{"formula": "TiPdSi2", "sg": "No. 47", "xc": "DFT (PBEsol)", "average volume per atom [Å^3/atom]": 13.8}
{"formula": "WCo6", "sg": "No. 139", "xc": "PET-OMat-S (machine-learned potential)", "remark": "without LO-TO splitting", "top zone-centre optical mode [cm^-1]": 245}
{"formula": "Na5CuN2", "sg": "No. 139", "case": "[001] axis strained uniaxially by +1%", "xc": "r2SCAN meta-GGA", "⟨ε_⊥⟩ [%]": -0.135}
{"formula": "ordered Mg0.25Zn0.75Se", "sg": "No. 12", "xc": "PET-MAD-S 1.6 (machine-learned potential)", "average volume per atom [Å^3/atom]": 19.5}